{"formula": "HF-mediated Si–N bond cleavage in the Si(OH)F2-NHSiH3 cluster model of SiN_x in water", "case": "3 extra explicit H2O, [etchant] = 1 M, associative pathway", "xc": "ωB97M-V/C-PCM//B3LYP-D4", "remark": "this method missed its lab check", "ΔG of the reactant complex vs. separated reactants (25 °C) [kJ mol⁻¹]": 23.7, "ΔG(separated reactants → TS1) for Si-F formation with 2 H transfers at 25 °C [kJ mol⁻¹]": 41.5, "ΔG of the first intermediate (adduct) vs. separated reactants at 25 °C [kJ mol⁻¹]": 19.0, "G(TS2) − G(separated reactants) for H transfer at 25 °C [kJ mol⁻¹]": 22.3, "second-intermediate free energy referenced to the free reactants (adduct, 25 °C) [kJ mol⁻¹]": -16.3, "Gibbs energy ΔG of the post-reactive complex relative to the reactants at infinite separation (25 °C) [kJ mol⁻¹]": -43.2}
{"formula": "a-SiO2 (4.1 OH/nm²)", "case": "band of the torsion of OH bonded to Si (the lower in wavenumber of 2 such; one mode per cell) at the reacting site after the step O-H* + SiMe3(NMe2) → O-SiMe2(NMe2)* + CH4, cell area 1.5 nm²", "xc": "r2SCAN+rVV10", "remark": "not checked against measurements; one small patch, and a learned potential made the glass; noisy force constants; the product may have lower forms", "IR band intensity per simulation cell (electric field along the surface normal) [km/mol]": 0.3}
{"formula": "AlHBr2 on the (110) surface of molybdenum", "xc": "detailed balance with unit sticking on r2SCAN+rVV10//rev-vdW-DF2", "remark": "the same calculation in rev-vdW-DF2 missed its lab check on binding energies; some starts fell apart, so it may be short-lived", "log10 of the desorption rate constant in s⁻¹ at 200 °C": -16.7, "log10 of the desorption rate constant in s⁻¹ at 300 °C": -10.9, "log10 of the desorption rate constant in s⁻¹ at 400 °C": -6.9}
{"formula": "gaseous Mg(SiH3)2", "case": "name: bis(silyl)magnesium", "xc": "PBE0-D3(BJ)//ωB97X-D3(BJ)", "remark": "not checked against measurements", "VIE [eV]": 8.30, "adiabatic IE [eV]": 7.81, "vertical electron affinity (VEA) [eV]": 0.22, "AEA [eV]": 0.89, "anion VDE [eV]": 1.46}
{"formula": "amorphous phase of In-Ga-Zn-O with 3:1:1 cation stoichiometry", "case": "O atom (bonded to 2 In and 1 Ga; 3.14 Å from the defect) at interstitial H (charge +1; as a hydroxyl; nearest metals Ga at 2.6 Å, In at 2.6 Å, In at 2.6 Å, In at 3.0 Å and Zn at 3.2 Å)", "xc": "LAK on r2SCAN geometries", "remark": "such values missed their lab check; a learned potential made the glass", "¹⁷O NMR quadrupolar coupling parameter C_Q [MHz]": 4.74}
{"formula": "oxygen vacancy in amorphous In–Ga–Zn–O (In:Ga:Zn = 1:1:2)", "case": "EF at CBM, ½O2 as reference state, 162-atom structure no. 1", "xc": "HISS", "remark": "a learned potential made the glass; not checked against measurements", "formation energy at the most stable site in charge state 0 [eV]": 2.64}
{"formula": "F2 adsorbed on the clean Ti(0001) surface", "case": "coverage 0.84 per nm², reacted: split into 2 × F (on Ti), 1 F-F bond opened", "xc": "rev-vdW-DF2", "remark": "the program warned about an electronic state", "shortest bond from adsorbate F to surface Ti [Å]": 2.07}
{"formula": "dissociation of adsorbed CHCHCHCCHC into adsorbed CCHCHCCHC and H on Rh(111)", "xc": "rev-vdW-DF2", "remark": "not checked against measurements", "ΔE_rxn (species adsorbed separately) [eV]": -0.27}
{"formula": "splitting of surface-bound SiI3N(C(CH3)(NCH3))(CH3) into surface-bound SiI2N(C(CH3)(NCH3))(CH3) and one iodine adatom on the Ni-terminated (100) face of δ-phase Ni2Si (unit cell with b < a < c)", "xc": "rev-vdW-DF2", "remark": "this method missed its lab check", "ETS − E(gas-phase reactant) [eV]": -1.85}
{"formula": "hydroxylated m-HfO2(-111) with terminal and bridging OH coverages of 2.3 and 2.3 nm⁻²", "case": "surface O atom (bonded to 3 Hf, and to Hf of the adsorbate; 1.2 Å below the adsorbate-free surface's top heavy atom) beside the adsorbed product of the step O-H* + Hf(NEt2)4 → O-Hf(NEt2)3* + HNEt2, θ = 0.76 nm⁻²", "xc": "r2SCAN ΔSCF on r2SCAN+rVV10 geometries", "remark": "its lab check passed, but had no case like this; the product may have lower forms", "oxygen 1s ionisation energy referred to the adsorbate-free surface's vacuum level after calibration against a single measured line [eV]": 535.06, "ΔBE(O 1s) vs. the substrate peak [eV]": -0.14, "O 1s initial-state shift vs. the substrate line [eV]": -0.10, "ΔBE_final(O 1s) vs. substrate peak [eV]": -0.04}
{"formula": "[RhCl4(H2O)2]- (solvent: water)", "case": "S = 0 state in an octahedral environment", "xc": "ωB97M-V/SMD//B3LYP-D4 with 12 explicit outer waters", "sum of IAO charges on the outer-shell water molecules [e]": 0.02}
{"formula": "Pbcn-phase ZrO2 with Sc and Ta substituting 12.5% and 12.5% of the cations, respectively", "case": "relaxed lattice parameters and positions (zero stress), one Zr24Sc4Ta4O64 SQS, no configurational averaging", "xc": "r2SCAN+rVV10", "volume/cation [Å³]": 36.37}